Simulation summary

compound, symmetry, system, theory, IP [eV]
hashemite (BaCrO4), -, "(100)-oriented surface, 4.5 Å thick", DFT-PBEsol, 6.76
orthorhombic SrTeO4(001) surface, No. 60, 7.6 Å thick, DFT-HSE06, 7.69
rhombohedral ScCuOS(11-20) surface, No. 166, 5.4 Å thick, DFT-r2SCAN, 4.32
triclinic Re2SSeTe2, No. 2, "isolated sheet, 3 layers thick", r2SCAN+D3(BJ), 5.05
GeTe2, -, "thin (001)-oriented layer, ~12 Å thick", BEEF-vdW, 5.32
trigonal CsYSnCl6(11-20) surface, No. 149, 10.8 Å thick, MGGAC, 6.74
orthorhombic MgHgS2(010) surface, No. 33, 4.1 Å thick, HSE12s, 6.87
SbAsTe3, Pnma, "sheet, 2 layers", rVV10, 5.02